| Crystal | Space group | Case | Method | Remark | Result |
|---|---|---|---|---|---|
| hydroxylated (-111) surface of monoclinic HfO2 with 2.3 terminal OH/nm² and 2.3 bridging OH/nm² | - | band of the skeletal bend at Mo bonded to five F and two O (mixed with the skeletal bend at Hf bonded to F and six O; the higher in wavenumber of 2 such; one mode per cell) at the reacting site after the step O-H* + MoF6 → O-MoF5* + HF, 1.3 nm² cell | rev-vdW-DF2 | such values missed their lab check in r2SCAN+rVV10; other bonds also changed, which the equation doesn't show; the product may have lower forms; less sure, as it couples to atoms that were held | harmonic vibrational wavenumber ν̃ 357 1/cm |
| aqueous speciation reaction [Mn(C6H6O7)(H2O)3] + H2O = [Mn(C6H5O7)(H2O)4]^- + H^+ | - | ligand, in any protonation state: citrate | ωB97M-V/C-PCM//B3LYP-D4 with no outer waters and a literature proton hydration energy | the same calculation in ωB97M-V/SMD missed its lab check | pK_a at 25 °C 6.9 |
| β-Si3N4(0001) with 6.0 F and 6.0 NH per nm² | - | etch step (*N)2(*NH)SiF + HF(g) → (*N)(*NH)SiF2 + *NH (HF breaking the Si-N back bond (to *N)), 1.50 nm² cell | HSE06-D3(BJ)//r2SCAN+rVV10 with a CCSD(T) cluster correction | r2SCAN+rVV10 missed its lab check on barriers | intrinsic activation barrier (referenced to the adsorbed reactants) 1.29 eV; ΔETS vs. isolated reactants 1.16 eV |
| Pb-substituted 4H-SiC (P63mc, dopant concentration 7.6×10²⁰ cm⁻³, 1.56% of Si positions) | - | periodic array of neutral dopants, site beside 4 C (hexagonal), at the undoped r2SCAN lattice, site symmetry 3m, no spin-orbit coupling | HSE06 on r2SCAN geometries | not checked against measurements; another form is close in energy, and other methods may prefer it | Ev(doped) − Ev(undoped) for the lowest sublevel of the split edge -0.372 eV; VBM spectral weight (lowest split component) 8 %; change in energy with doping of the next-to-lowest level arising from valence band edge splitting 0.028 eV; SW of the 2nd-lowest VBM sublevel 90 % |
| GaAs | - | Mg incorporated on the Ga sublattice adjacent to Se incorporated on the As sublattice (MgGa–SeAs), charge 0, atom: As with 3 Ga at 2.42 to 2.43 Å and 1 Mg at 2.53 Å, 2.5 Å from the defect | HSE06 ΔSCF on r2SCAN geometries | such values missed their lab check; one k-point can split like atoms by about 0.3 eV | As 3d binding energy shift with respect to the pristine bulk -0.43 eV |
| gaseous Cu4(C6H14PSe2)4 (C6H14PSe2 has SMILES CC(C)P(=[Se])([Se-])C(C)C) | - | from the crystal with space group P21/c, 4 formula units per primitive cell | rev-vdW-DF2 | - | dipole moment μ 0.06 D; mean bond length ⟨d(Cu–Se)⟩ 2.414 Å; mean Cu···Cu distance of bridged pairs 2.672 Å |
| corundum (Al2O3) | - | Ga incorporated on the Al sublattice adjacent to a vacant Al site (GaAl–VAl), charge -1, spin 1, about C1 symmetry, nucleus: O with 4 Al at 1.86 to 2.04 Å, 9.21 Å from the atom with the most spin | DD-PBE0 on HSE06 geometries | - | ¹⁷O A_iso -9.45 MHz; axial component of the ¹⁷O hyperfine tensor, (A∥ − A_iso)/2 -8.54 MHz; ¹⁷O NQCC -1.05 MHz; Voronoi spin population of the atom 0.094 electrons |
| MgZn3Se4 | P-43m | As interstitial (As_i), an ordered alloy | r2SCAN | the guest may have taken a host atom's site | shortest As–Se bond length, q = +3 2.41 Å |
| wurtzite AlN | P63mc | C on N's site next to Ti on Al's site, charge +1, spin 1/2, about C3v symmetry, nucleus: N with 4 Al at 1.89 to 1.90 Å, 3.0 Å from the atom with the most spin, mean of 3 alike | r2SCAN on HSE06 geometries | - | CQ(¹⁴N) 0.36 MHz; Voronoi spin population of the atom 0.056 electrons |
| thermal ALD of Co on Co(0001) from Co(iPr-amd)2, then N2O | - | doses: 10 Pa for 2 s then 100 Pa for 10 s, with 5 s purges, iPr-amd: N,N'-diisopropylacetamidinate | a mean-field microkinetic model on optB88-vdW//rev-vdW-DF2 (worse than guessing on published processes) | this model missed its lab check; the precursor already loosens a ligand as it lands; the model has no sink for the precursor's carbon, so any that stays limits growth; saturation is unsure, as dense layers rebuild the surface; no growth of Co, with solid Co3O4 favoured; that may be false, as this functional puts deposition too far uphill | net GPC (Co, 200 °C) 0.00 atoms/nm² |
| cubic Y2O3 | Ia-3 | Hf on Y's site next to interstitial O, in its lowest form at each charge | DD-r2SCAN | not checked against measurements | lowest principal value of the force dipole tensor at defect charge q = -1, Fermi level at the top of the valence band (positive when it dilates the crystal) -3.3 eV; intermediate principal component of the defect elastic dipole in charge state -1, Fermi energy at the valence-band maximum, positive for a defect that expands the host 0.2 eV; largest elastic dipole eigenvalue at charge -1, Fermi energy at the valence-band maximum (positive if the lattice expands) 2.5 eV |
| Ta | Im-3m | interstitial Cl at the 1/2⟨111⟩ 71° mixed dislocation, Burgers vector 1/2⟨111⟩, line along ⟨111⟩, glide plane (110), one defect per 8.5 Å of line | PBEsol | - | shortest interatomic distance to Cl at the core 2.36 Å; net charge of Cl at the dislocation core from Löwdin population analysis 0.34 e; lowest-energy site to core center distance 1.5 Å; excess Voronoi volume of its most stable site in the clean dislocation core 4.2 % |